DFT results

[DFT-r2SCAN] Li3Pr2(BO3)3 (P21/c): density = 4.46 g/cm³, energy above competing phases = 1 meV/atom